First-principles data

| Formula | Case | Method | Remark | log₁₀ of the equilibrium fractional surface coverage of the undissociated molecule at 250 °C, reactions excluded |
|---|---|---|---|---|
| NH2/NH-terminated amorphous Si3N4 (4.3 NH2/nm², 4.3 NH/nm²) | bis(2,4-dimethylpentadienyl)ruthenium adsorbed on a full inhibitor layer of acetic acid (bound by AcOH + NH2* → C2H3O2* + NH3; 4.3 per nm²), 1.16 nm² supercell, gas pressure 10 Pa | transition-state theory on HSE06-D3(BJ)//r2SCAN+rVV10 | not checked against measurements; one patch of a glass that a learned potential made; the slab has a lower form; with estimated vibrations | -8.5 |